DFT results

compound & symmetry & system & functional & remark & result \\
\hline
Mg₄AuZn₃ & R-3m & - & DFT (PBEsol) & - & frequency of the lowest Γ-point optical mode (negative values denote imaginary frequencies) 55.33 cm⁻¹ \\
ScCd₃InO₆ & R3m & substitutional Zn on the In site (Zn_In), on 1 of 4 sublattice sites & HISS & - & calculated gap between the highest occupied and lowest unoccupied levels 0.000 eV; total magnetization of the cell 1 μ_B \\
monoclinic gallium sesquisulfide & - & substitutional Hg on the Ga site (Hg_Ga) (site 1 of 2), on 1 of 16 sublattice sites & BEEF-vdW & doubtful: it includes the strain energy of another functional's geometry & substitution energy E_sub 2.66 eV \\
lanthanum orthotantalate (LaTaO₄) & I4₁/a & (1 0 1) slab, 9.7 Å thin film & HSE06 hybrid DFT & - & surface energy σ 0.94 J/m² \\
magnesium orthostannate (Mg₂SnO₄) & Cmc2₁ & - & WC & doubtful: it includes the strain energy of another functional's geometry & formation energy from the elements -2.29 eV/atom \\
TaV₃O₁₀ & P-4m2 & substitutional N on the O site (N_O) (next to 1 V), 10% N doping & TASK & - & total magnetization of the cell 1 μ_B; highest spin moment of any atom 0.715 μ_B \\
SnSi₂GeSe₈ & C2 & - & r2SCAN meta-GGA & - & effective mass of electrons 0.79 m₀ \\
NbCoAl₅ & P4/mmm & - & PBEsol+DMFT & - & largest long-lived d-shell local moment in the paramagnetic state 0.132 μ_B; maximum equal-time d-shell moment 1.728 μ_B; m*/m_band 1.105 \\
NbMoN & P4/nmm & neutral Mo vacancy, 24-atom cell & HSE06 hybrid DFT & - & D(E) averaged from about 0.4 eV below to about 0.4 eV above EF 0.323 states/eV per atom \\
Zr₂Ga (11-20) surface & P6₃/mmc & 9.6 Å thin film & GAM & doubtful: it includes the strain energy of another functional's geometry & surface energy σ 1.96 J/m² \\
YScPt₂ & Fm-3m & - & SCAN+rVV10 & - & D(E) averaged from about 0.4 eV below to about 0.4 eV above EF 0.514 states/eV per atom \\
W₃MoGe₂Si₆ & C2/m & substitutional As on the Si site (As_Si) (next to 3 Mo, 5 Si and 2 W), on 1 of 18 sublattice sites & OFR2 & doubtful: it includes the strain energy of another functional's geometry & substitution energy E_sub 1.02 eV \\